Calculated properties

Crystal & System & Functional & Shortest Sn-Ru contact [Å] & Shortest Sn-Sn contact [Å] & Bader partial charge on the Sn solute [e] & Change in grain boundary normal expansion with respect to the clean boundary [Å] \\
\hline
Sn-doped (101̄1)[12̄10] symmetric tilt grain boundary in hcp Ru & Ru-site substitution, solute areal density 7.6 nm⁻² & r2SCAN & 2.58 & 2.70 & 0.55 & 0.29 \\